Crystal & Case & Method & Remark & log10 of the Co(0001)/SiOCH uptake rate ratio at 250 °C & log10 of the Co(0001)/SiOCH uptake rate ratio at 350 °C \\
\hline
bare Co(0001) versus methylated amorphous SiO2 (a model of SiOCH), with 2.8 Si-CH3 and 1.4 OH per nm² & initial uptake of tricarbonyl(trimethylenemethane)ruthenium after the inhibitor bis(dimethylamino)dimethylsilane (100 Pa; a full layer wherever it stays), precursor at 10 Pa & transition-state theory on rev-vdW-DF2//r2SCAN+rVV10 (no better than guessing on published processes) & this method missed its lab check on sticking probabilities; first steps on ideal surfaces, not a film's selectivity; one patch of a glass that a learned potential made; the slab may have a lower form; this approach missed its lab check on selectivity; uptake on Co(0001) may be too high; uptake on SiOCH may be too high & 19.1 & 16.7 \\